Calculated properties

crystal	symmetry	functional	result
TaZr2MoP4	Pmm2	DFT-PBEsol	E_form -1.06 eV/atom
Ca2Cu2Ge2C	C2/m	PET-OMat-S (machine-learned potential)	softest optical mode frequency at q = 0 (negative if unstable) 79.43 cm⁻¹